Calculations on the (100) surface of Ti3TaW4 (Cmm2) (7.9 Å film) with hybrid DFT (HSE06) yield a work function Φ of 3.8 eV.
With hybrid DFT (HSE06), we obtain for the (010) surface of Pd₅Pt₂Fe₂ (C2/m) (film thickness 3.8 Å) a work function Φ of 4.8 eV.
With DFT (r2SCAN), we obtain for the (11-20) surface of TaGe2 (P6222) (9.1 Å film) a work function Φ of 4.2 eV.
Calculations on the (112̄0) surface of IrBa (R3̄m) (film thickness 4.4 Å) with DFT (r2SCAN) yield a work function Φ of 2.6 eV.